Calculated properties

An O atom (bonded to 1 In and 2 Ga; 3.01 Å from the defect) at an O vacancy holding two H (charge +2; as one H on metal and a hydroxyl; the missing O was bonded to 1 In, 1 Ga and 1 Zn; nearest metals Ga at 1.8 Å, In at 2.1 Å, Zn at 2.6 Å, Ga at 3.1 Å and Zn at 3.8 Å) in InGaZnO4 (amorphous, low density, 4.75 g/cm³) was studied in LAK on r2SCAN geometries (remark: such values missed their lab check; a learned potential made the glass), where its nuclear quadrupole coupling constant C_Q of ¹⁷O equals 4.48 MHz.